Calculated properties

At the r2SCAN+U level, Ce2O3 in P-3m1 shows a lattice vibrational free energy at 50 K of 47 meV per atom, a lattice vibrational free energy at 100 K of 44 meV per atom, a lattice vibrational free energy at 200 K of 30 meV per atom, a lattice vibrational free energy at 298 K of 7 meV per atom, a lattice vibrational free energy at 600 K of -103 meV per atom and a lattice vibrational free energy at 1000 K of -306 meV per atom.

According to r2SCAN+rVV10, K₂AuAsS₄ in P2₁/m has a lattice vibrational free energy at 50 K of 32 meV per atom, a lattice vibrational free energy at 100 K of 26 meV per atom, a lattice vibrational free energy at 200 K of 2 meV per atom, a lattice vibrational free energy at 298 K of -32 meV per atom, a lattice vibrational free energy at 600 K of -177 meV per atom and a lattice vibrational free energy at 1000 K of -430 meV per atom.